Within RPBE//rev-vdW-DF2, the decomposition of surface-bound BHCl2 to surface-bound BHCl and chlorine adatom on Cu(111) is found to have an E_TS − E(gas-phase reactant) of 0.53 eV.

A C atom (in C9H23Al2O2; bonded to 3 H and C; one of 4 alike) of the adsorbed product of the step O-SiMe3* + [AlMe2(OiPr)]2 → O-Al2Me3(OiPr)2* + SiMe4 (earlier: SiMe3(NMe2) binds at O-H and loses NMe2 as HNMe2) on low-cristobalite SiO2 (101) facet terminated by single silanols at 4.9/nm² (surface concentration Γ = 0.61 nm⁻²) was studied in r²SCAN+rVV10 (remark: the product may have lower forms), where its d(C–H) equals 1.09 Å, its interatomic distance between bonded C atoms equals 1.51 Å and its height relative to the topmost heavy atom of the surface before adsorption equals 1.9 Å.

Within optB88-vdW//rev-vdW-DF2, the reaction Rh(acac)3(g) + Al(CH3)3(g) → RhAl(s) + 6 C2H4(g) + 6 CO(g) + 3 H2(g) (acac: acetylacetonate) (remark: this method missed its lab check, putting depositions too far uphill) is found to have a ΔE_elec of reaction of 9.58 eV, a reaction free energy at 200 °C with each gas at 1 bar of -0.92 eV, a reaction free energy at 300 °C with each gas at 1 bar of -2.82 eV and a reaction free energy at 400 °C with each gas at 1 bar of -4.70 eV.

The reaction GeH4(g) → GeH3* + H* (dissociative adsorption) at the two atoms of one dimer (bare Si and bare Si) on clean 2×1-reconstructed Si(001) surface with one Ge atom at the nearest like surface site to which the reaction site is not bonded (surface cell area 2.36 nm²) was studied in transition-state theory on rev-vdW-DF2//r²SCAN+rVV10 (remark: r2SCAN+rVV10 missed its lab check on barriers), where its log10 of the rate constant in s⁻¹ from the adsorbed state at 800 °C equals 10.4 and its log10 of the rate constant in s⁻¹ from the adsorbed state at 1000 °C equals 10.7.

N(CH3)2 transfer from adsorbed Al(N(CH3)2)(Cp) to the Al/Co-terminated CoAl(110) surface leaving adsorbed Al(Cp) was studied in harmonic transition-state theory on RPBE//rev-vdW-DF2, where its base-10 logarithm of the forward reaction rate constant in s⁻¹ at 200 °C equals 3.1, its base-10 logarithm of the forward reaction rate constant in s⁻¹ at 300 °C equals 4.9, its base-10 logarithm of the forward reaction rate constant in s⁻¹ at 400 °C equals 6.2 and its log10 of the site-normalized backward rate constant in s⁻¹ at unit coverages, 300 °C equals 4.8.

Within r²SCAN with half a core hole, an O atom (neighbours Ga at 1.84 Å (which has 4 O), Zn at 1.94 Å (4 O), In at 2.08 Å (5 O); 3.29 Å from the defect) at an O vacancy (charge 0; the missing O was bonded to 1 In, 1 Ga and 1 Zn; nearest metals Zn at 1.6 Å, Ga at 1.8 Å, In at 2.5 Å, Zn at 2.6 Å and In at 3.1 Å) in a-InGaZnO4 at a low density of 5.24 g/cm³ (broadening width 1 eV, energies corrected to reproduce the experimental peak in ZnO) (remark: such values missed their lab check; a learned potential made the glass) is found to have a leading-edge position of the O K-edge XAS at σ_abs = 0.25 Mb of 532.08 eV, a spectral centroid E_c of the oxygen K-edge absorption in the range 528 to 548 eV of 538.66 eV, an O K-edge XANES peak energy (peak 1 of 2) of 536.6 eV and an energy of the 2nd of 2 peaks in the O K-edge XANES of 541.8 eV.

Within r²SCAN + spin-orbit coupling + a Boltzmann size-effect model, B2 RuGa (Fuchs–Sondheimer p = 0, no grain-boundary scattering, averaged over orientations) (remark: not checked against measurements; its bulk resistivity comes from a calculation that missed its lab check) is found to have a 295 K resistivity of a square nanowire, 5 nm × 5 nm cross-section of 22.5 μΩ·cm, a 295 K resistivity of a square nanowire, 10 nm × 10 nm cross-section of 16.3 μΩ·cm, a 295 K resistivity of a square nanowire, 20 nm × 20 nm cross-section of 13.3 μΩ·cm and a 295 K resistivity of a square nanowire, 50 nm × 50 nm cross-section of 11.6 μΩ·cm.

O_i near the a-HfO2/a-InGaZn4O7 interface (distance to interface 1 = 1.9 Å, in a-HfO2, local coordination 2 Hf + 1 O at q = +2, 4 Hf at q = -2) was studied in hybrid DFT (HSE06) (remark: one site in one model), where its net spin moment of the cell at charge 0 equals 0.00 Bohr magnetons, its length of the shortest bond formed by the O atom, with O, in the 0 charge state equals 1.451 Å and its net atomic charge on the O atom from IAO population analysis, charge state 0 equals -0.43 e.

Within r²SCAN+rVV10, a top Hf atom (originally bonded to 4 O and 3 Cl) carrying 2 acac (the surface has 2 Cl fewer) on chlorinated m-HfO2(-111) with 9.2 Cl/nm² (surface unit cell of 1.31 nm²) (remark: includes the strain of a crowded layer) is found to have a Bader charge of the Hf atom of 2.71 e, a total net charge on the ligands (Bader) of -1.21 e, a Hf atom outward displacement of 2.74 Å, a minimum Hf-surface bond length of 2.09 Å and a number of bonds still linking the Hf atom to the surface of 3.

Within RPBE//r²SCAN+rVV10, the reaction Ti(NMe2)4 → Ti(NMe2)3* + NMe2* (dissociative adsorption) on unpassivated Si(100) p(2×2) surface with buckled dimers (surface cell area 1.18 nm²) (remark: r2SCAN+rVV10 missed its lab check on barriers; a lower path may exist; crowded by its periodic images) is found to have an activation energy from the adsorbed state of 0.21 eV, a saddle-point energy relative to the separated reactants of -0.55 eV and a reverse activation energy of 0.47 eV.

Interstitial sodium in diamond (C) (μ_i = μ_i(pure element) for every species) was studied in r²SCAN with HSE06 band edges (remark: a lower state may be missing; not checked against measurements), where its defect formation enthalpy with the Fermi energy at midgap equals 17.33 eV and its equilibrium charge state for a mid-gap Fermi level equals 1 e.

Within LAK on r²SCAN geometries, an O atom (bonded to 1 In and 2 Ga; 3.02 Å from the defect) at an O vacancy (charge 0; the missing O was bonded to 1 Ga and 2 Zn; nearest metals Zn at 1.6 Å, Ga at 1.6 Å, Zn at 2.2 Å, Zn at 2.6 Å and Ga at 3.3 Å) in amorphous In-Ga-Zn oxide (In:Ga:Zn = 1:3:6) (remark: such values missed their lab check; a learned potential made the glass) is found to have a ¹⁷O quadrupole coupling constant (C_Q) of 4.40 MHz.

Within r²SCAN+rVV10, layered hexagonal (held flat) AlN with La on 8.33% of the cation sites (clamped to the wurtzite phase's (0001) plane at +1% biaxial strain, one quasi-random Al44La4N48 cell) is found to have an average Bader charge of Al of 2.51 e, an average Bader charge of La of 1.77 e and an average Bader charge of N of -2.45 e.

Within hybrid DFT (HSE06), tetragonal (P42/nmc) HfO2 with Ce on 12.5% of the cation sites, the dopants occupying adjacent cation planes in turn, normal to the b axis of the polar phase (unstrained Hf28Ce4O64 supercell) (remark: not checked against measurements) is found to have a shortest pseudocubic lattice parameter of 5.103 Å, an intermediate pseudocubic lattice parameter of 5.108 Å and a pseudocubic long-axis length of 5.221 Å.

An oxygen–tin divacancy in rutile SnO2 (charge -2, atom: Sn with 6 O at 1.94 to 2.16 Å, 3.0 Å from the defect) was studied in HSE06 ΔSCF on r²SCAN geometries (remark: such values missed their lab check, which had only other elements), where its change in tin 3d binding energy from its perfect-crystal value equals -1.50 eV.

Within HSE06 + Boltzmann transport with a constant mean free path, YPd2Si (Pnma) (r2SCAN structure, axes c < b < a) (remark: the same calculation in r2SCAN missed its lab check; so anisotropic that a polycrystal's value can lie far from the mean) is found to have an initial slope dρ_H/dB of the ordinary Hall resistivity for B ∥ a at 295 K (negative if electron-like) of -3.66 ×10⁻¹⁰ m³/C, a 295 K ordinary Hall coeff. (low field, B along b, − for electrons, + for holes) of 2.88 ×10⁻¹⁰ m³/C, an ordinary weak-field Hall coefficient at 295 K with the field along the c axis (negative for electron-like carriers) of -8.32 ×10⁻¹⁰ m³/C and a direction-averaged ordinary low-field Hall coefficient R_H at 295 K (negative for electrons) of -3.03 ×10⁻¹⁰ m³/C.

Within B3LYP-D4/C-PCM, the second transition state in the aqueous cleavage of the Si-O bond of Si(CH3)2(OH)-OH (a cluster model of a low-k organosilicate) by F⁻ (3 further explicit waters, etchant at 1 mol/L, associative path; at this point: Si-O breaks) is found to have a length of the Si–O bond to the leaving group of 2.564 Å and an abs(ν_imag) of 95 1/cm.

Within RPBE//rev-vdW-DF2, Mo/N-terminated β-Mo2N(001) covered with atomic oxygen (1.08 nm² surface supercell) (remark: not checked against measurements) is found to have an adsorbate formation energy averaged over the layer, 0.9 nm⁻², with the chemical potential set by O2(g) of -2.82 eV, an adsorbate formation energy averaged over the layer, 3.7 nm⁻², with the chemical potential set by O2(g) of -2.66 eV, an adsorbate formation energy averaged over the layer, 5.6 nm⁻², with the chemical potential set by O2(g) of -2.64 eV, an adsorbate formation energy averaged over the layer, 7.4 nm⁻², with the chemical potential set by O2(g) of -2.59 eV, an adsorbate formation energy averaged over the layer, 9.3 nm⁻², with the chemical potential set by O2(g) of -2.58 eV and an adsorbate formation energy averaged over the layer, 11.1 nm⁻², with the chemical potential set by O2(g) of -2.42 eV.

SrZrO3 in its perovskite form (+2% biaxial strain in the (001) film plane, Pnma symmetry, pseudocubic axes a ≤ b, one domain, cell shape and volume fixed, 0 K) was studied in DFT (LDA) (remark: not checked against measurements), where its large-signal out-of-plane permittivity over ±1 MV/cm equals 30.7, its induced out-of-plane polarisation at a field of 1 MV/cm equals 2.63 μC/cm² and its electrostatic energy density stored at 1 MV/cm along the film normal equals 1.31 J/cm³.

the gas-phase dissociative electron attachment e⁻ + SiF3(OMe) → SiF2(OMe) + F⁻ was studied in r²SCAN-D4//ωB97X-D3(BJ) (remark: not checked against measurements), where its E_th (thermochemical, 0 K) equals 3.57 eV.

Within transition-state theory on rev-vdW-DF2//r²SCAN+rVV10, the reaction NH2* → NH* + H* (decomposition of an adsorbed fragment; the group's H moves to a surface Si atom that is two bonds from its site) at two neighbouring atoms of a step's edge (Si-NH2 and bare Si) on 4H-SiC(000-1) with single-bilayer steps and hydrogen passivation everywhere but the reaction site (surface cell area 2.62 nm²) (remark: r2SCAN+rVV10 missed its lab check on barriers) is found to have a log10 of the rate constant in s⁻¹ at 1100 °C of 7.3, a log10 of the rate constant in s⁻¹ at 1350 °C of 8.2 and a log10 of the rate constant in s⁻¹ at 1600 °C of 8.8.

Within HSE06-D3(BJ)//r²SCAN+rVV10, the ligand transfer O* + CF4 → O-CF3* + F*, which hands F to a top Al atom (originally bonded to 3 O) on clean α-Al2O3(0001) (surface unit cell of 1.37 nm²) (remark: not checked against measurements; other bonds change too) is found to have a reverse activation energy of 3.79 eV.

The band of the C-C stretch of CH3 bonded to C (mixed with the rock of CH3 bonded to C; skeletal bend at S bonded to C and three Co; one mode per cell) at the reacting site after the step EtSH → SEt* + H* (EtSH dissociates at a bond to H) on bare cobalt (0001) substrate (0.8 nm² supercell) was studied in rev-vdW-DF2 (remark: such values missed their lab check in r2SCAN+rVV10; the product may have lower forms), where its wave number (harmonic) equals 1028 1/cm.

gaseous Zr(NH2)2 (name: diamidozirconium) was studied in ωB97M-V//ωB97X-D3(BJ) (remark: a ground state's spin is unsure; spin-contaminated), where its triplet energy relative to the singlet (without ZPE) equals 0.08 eV.